Calculated properties

Task: estimate the LDA result for RhCrTi2 (110) [P4/mmm, #123] (slab thickness = 4.2 Å).
Answer: D(E) averaged from about 0.2 eV below to about 0.2 eV above EF 1.417 states/eV per atom

Task: estimate the TM result for Zr3N2 (100) [Immm, #71] (slab thickness = 9.8 Å).
Answer: D(E) averaged from about 0.2 eV below to about 0.2 eV above EF 0.674 states/eV per atom

Task: estimate the PBEsol result for Ga5CrTi6 (001) [Immm, #71] (slab thickness = 6.0 Å).
Answer: D(E) averaged from about 0.2 eV below to about 0.2 eV above EF 1.149 states/eV per atom and largest on-site spin moment 0.520 μ_B

Q: What does LDA give for GaTi4GeN2 [P-6m2, #187]?
A: The D(E) averaged from about 0.2 eV below to about 0.2 eV above EF is 0.490 states/eV per atom.